DFT results

| Formula | Space group | System | Method | Fractional contribution of the wave-like channel to κph at T = 600 K from the BTE using a machine-learning potential (MLP) [%] | Proportion of heat-carrying phonon scattering due to 4-phonon interactions at 600 K (Peierls-Boltzmann equation, machine-learning force field) [%] | MLIP-BTE mean free path Λ50 at 50% thermal conductivity accumulation at 600 K [nm] | MLIP lattice thermal conductivity in the a direction at 600 K from the phonon BTE [W/(m K)] | κL along b at 600 K (BTE, MLIP) [W/(m K)] | Phonon thermal conductivity along the c axis at 600 K from the BTE with an ML potential [W/(m K)] |
|---|---|---|---|---|---|---|---|---|---|
| Y2O2(O2) | #12 | temperature: 600 | Boltzmann equation in PET-MAD, on a structure that the potential relaxed and DFT didn't | 3.97 | 7.2 | 15.0 | 8.57 | 8.28 | 6.69 |